DFT results

Task: estimate the a collision-limit estimate on r2SCAN-D4//PBE0-D3(BJ) result for the gas-phase reaction SiMe(OH)3 → SiMe(OH)2 + OH (remark: not checked against measurements).
Answer: log10 of an upper bound on the high-pressure rate constant in s⁻¹ (200 °C) -41.5, log10 of an upper bound on the high-pressure rate constant in s⁻¹ (300 °C) -31.0 and log10 of an upper bound on the high-pressure rate constant in s⁻¹ (400 °C) -23.7

Task: estimate the a collision-limit estimate on ωB97M-V//PBE0-D3(BJ) result for the gas-phase reaction BCl2(NMe2) → BCl2 + NMe2 (remark: not checked against measurements).
Answer: log10 of an upper bound on the high-pressure rate constant in s⁻¹ (200 °C) -38.3, log10 of an upper bound on the high-pressure rate constant in s⁻¹ (300 °C) -28.2 and log10 of an upper bound on the high-pressure rate constant in s⁻¹ (400 °C) -21.1

Task: estimate the a collision-limit estimate on CCSD(T)//PBE0-D3(BJ) result for the gas-phase reaction Ga(OH) → Ga + OH (remark: not checked against measurements).
Answer: log10 of an upper bound on the high-pressure rate constant in s⁻¹ (200 °C) -34.6, log10 of an upper bound on the high-pressure rate constant in s⁻¹ (300 °C) -25.9 and log10 of an upper bound on the high-pressure rate constant in s⁻¹ (400 °C) -19.7

Q: What does a collision-limit estimate on CCSD(T)//PBE0-D3(BJ) give for the gas-phase reaction HfCp2Cl2 → HfCpCl2 + Cp (remark: not checked against measurements)?
A: The log10 of an upper bound on the high-pressure rate constant in s⁻¹ (200 °C) is -21.9, the log10 of an upper bound on the high-pressure rate constant in s⁻¹ (300 °C) is -14.5 and the log10 of an upper bound on the high-pressure rate constant in s⁻¹ (400 °C) is -9.3.

Q: What does a collision-limit estimate on PBE0-D3(BJ) give for the gas-phase reaction SiH3(NHEt) → SiH3 + NHEt (remark: not checked against measurements)?
A: The log10 of an upper bound on the high-pressure rate constant in s⁻¹ (200 °C) is -23.6, the log10 of an upper bound on the high-pressure rate constant in s⁻¹ (300 °C) is -16.2 and the log10 of an upper bound on the high-pressure rate constant in s⁻¹ (400 °C) is -11.1.

Task: estimate the a collision-limit estimate on PBE0-D3(BJ) result for the gas-phase reaction SiF3(OiPr) → SiF2(OiPr) + F (remark: not checked against measurements).
Answer: log10 of an upper bound on the high-pressure rate constant in s⁻¹ (200 °C) -54.7, log10 of an upper bound on the high-pressure rate constant in s⁻¹ (300 °C) -42.1 and log10 of an upper bound on the high-pressure rate constant in s⁻¹ (400 °C) -33.2

Q: What does a collision-limit estimate on ωB97M(2)//PBE0-D3(BJ) give for the gas-phase reaction AgCl(SMe2) → AgCl + Me2S (remark: not checked against measurements)?
A: The log10 of an upper bound on the high-pressure rate constant in s⁻¹ (200 °C) is 2.6, the log10 of an upper bound on the high-pressure rate constant in s⁻¹ (300 °C) is 5.1 and the log10 of an upper bound on the high-pressure rate constant in s⁻¹ (400 °C) is 6.9.

Task: estimate the a collision-limit estimate on ωB97M(2)//PBE0-D3(BJ) result for the gas-phase reaction TeH(SiMe3) → TeH + SiMe3 (remark: not checked against measurements; spin-orbit coupling is treated only roughly).
Answer: log10 of an upper bound on the high-pressure rate constant in s⁻¹ (200 °C) -14.9, log10 of an upper bound on the high-pressure rate constant in s⁻¹ (300 °C) -9.4 and log10 of an upper bound on the high-pressure rate constant in s⁻¹ (400 °C) -5.5